When Hf2CN (P4/nmm) (2 + 2 superlattice) is calculated with PET-MAD-S 1.6 (machine-learned potential), the V/N is 12.1 Å³ per atom.

When a 2D sheet of MoSe2 (molybdenum diselenide) (bilayer, 180° twist, Se above a hollow site) is calculated with HSE06@PBE, the calculated lowest direct bandgap is 2.121 eV.

We ran PBE+D3(BJ) on a 2D sheet of TiTe2 (titanium ditelluride) (two stacked monolayers, same orientation, tellurium above deeper-lying tellurium) and found that its N(E) within ~0.2 eV of EF is 0.469 states/eV per atom and its adhesion energy between the two layers is 0.602 J m⁻².

We ran SCAN on Co4AgAuZn2 (P2/m) (1 + 1 superlattice) and found that its net magnetization is 0.88 Bohr magnetons per atom.

We ran HSE06 on a 2D sheet of MoSeTe (remark: doubtful) and found that its electron affinity is 4.02 eV.

When Al2Ga2P2AsSb (Cm) (SL with (m, n) = (2, 2)) is calculated with PBEsol, the ΔHf is -0.32 eV/atom.

When MoGeSi (Cmmm) is calculated with PBE, the ΔHf is -0.28 eV/atom.

We ran PBE+D3 on a sheet of Zn2AsBr (two layers, turned 180°, Br over As) (remark: doubtful: so small a gap may close between the k-points) and found that its calculated band gap Eg is 0.08 eV.

When fcc lead is calculated with PBE (remark: doubtful), the N(E) within ~0.4 eV of EF is 0.530 states/eV per atom.

When ZrWSn2Se8 (C2/m) is calculated with r2SCAN, the D_calc is 5.931 g cm⁻³, the mean NN distance is 2.615 Å, the lattice parameter a is 13.25 Å, the b is 7.782 Å, the c-axis lattice parameter is 7.427 Å and the β angle of the conventional unit cell is 123.2 degrees.

We ran PBE on TaNbP2 (Imm2) and found that its lattice parameter a is 3.323 Å, its b is 6.678 Å, its c-axis lattice parameter is 5.757 Å, its D_calc is 8.730 g cm⁻³, its mean NN distance is 2.542 Å and its average distance between Nb and its 6 nearest neighbours is 2.544 Å.

When a 2D sheet of GeSb2S4 is calculated with rev-vdW-DF2 (remark: doubtful: the gap is so narrow that the bands may be crossed or inverted), the calculated lowest direct bandgap is 0.404 eV.

When MoWGe2Si2 (Amm2) (SL with (m, n) = (1, 1)) is calculated with PBEsol, the average distance between W and its 10 nearest neighbours is 2.656 Å.

We ran PBEsol on TaNbCN (P3) (2 + 2 superlattice) and found that its V/N is 11.6 Å³ per atom.

We ran PBEsol on CsRbO2 (Pmmn) (1 + 1 superlattice) and found that its V/N is 23.5 Å³ per atom.

When AlBNP (P-6m2) is calculated with PBE+D3(BJ), the ΔHf is -0.45 eV/atom.